| Formula | Case | Functional | Remark | Result |
|---|---|---|---|---|
| isolated In adatom on clean β-Si3N4(0001) | no reaction with the surface | r2SCAN+rVV10 | this method missed its lab check; the surface is metastable, as it has a lower form | atomic binding energy to the surface, referenced to the atom in vacuum (positive if bound) 3.10 eV |
| hexagonal wurtzite Al0.67Sc0.33N(0001) slab between the Ti-terminated (111) surfaces of two TiN electrodes shorted together | 8 cation planes thick, ordered alloy with zigzag chains of the rarer cation, rock-salt TiN strained to fit the film, abrupt single-domain model, with 1/3 H added for each outermost cation at its top interface, polarized toward the top interface | TASK on r2SCAN+rVV10 geometries | not checked against measurements; the electrode is strained by up to 5.6% | out-of-plane electric field in the film (negative when opposite to the polarization) 4.7 MV/cm |
| second transition state in the aqueous cleavage of the Si-Si bond of Si(OH)3-Si(GeH3)3 (a cluster model of SiGe) by water | 3 further explicit waters, in pure water, direct path with no adduct; at this point: H transfer | B3LYP-D4/C-PCM | - | Si(central)–Si(leaving) bond length 4.751 angstrom; imaginary frequency (absolute value) 750 cm^-1 |
| bare monoclinic ZrO2(-111) | Ti atom (bonded to 4 Cl, and to O of the surface) of intact adsorbed TiCl4, coverage 0.75 per nm² | r2SCAN on r2SCAN+rVV10 geometries | less sure, as electrons probably drifted into a level that the hole pulls down | Bader charge of Ti with the core hole (hole charge included) 1.83 e; extra electrons in the adsorbate's Bader volumes with the core hole relative to the ground state (overestimate of charge transfer) 0.53 |